Simulation summary

compound & space group & method & remark & result \\
\hline
Cs4Sn3S3 & Fmm2 & DFT (r2SCAN) & - & calculated density 3.944 g/cc; average distance from each atom to its closest neighbor 2.960 angstrom; a-axis lattice constant 9.969 angstrom; length of lattice vector b 10.00 angstrom; lattice parameter c 16.62 angstrom; d_avg (Sn site to first-shell neighbours) 2.688 angstrom \\
GeTe & P63/mmc & DFT-PBEsol & doubtful: it includes the strain energy of another functional's geometry & energy relative to the rock-salt phase 61.73 meV atom⁻¹ \\